Calculated properties

| Compound | System | Functional | Remark | Result |
|---|---|---|---|---|
| Si0.5Ge0.5(100) (2×1) reconstruction with one F on each atom of the dimers | etch step (*Si)2GeF2 + H(g) → (*Si)GeHF2 + *Si• (H• breaking the Ge-Si back bond, from the Ge side; once the site has reacted with 1 F2), at a site where one Ge atom starts bonded to F at 1.72, F at 1.77, Si at 2.39, Si at 2.40 Å, 1.22 nm² cell | r2SCAN+rVV10 | one random arrangement of the alloy | length of the newly formed Ge-H bond in the product 1.52 Å |
| hydrogen-terminated germanium (111) with one Ge-H bond per top-layer atom | etch step (*Ge)SiHF2 + H2O(g) → *GeH + SiHF2(OH)(g) (H2O breaking the last Si-Ge back bond), 1.25 nm² cell | r2SCAN+rVV10 | - | length of the newly formed Ge–H bond in the product 1.54 Å |